First-principles data

Task: estimate the rVV10 result for HgSbSe₂ (R3̄m) (remark: doubtful: it includes the strain energy of another functional's geometry).
Answer: E_form -0.14 eV atom⁻¹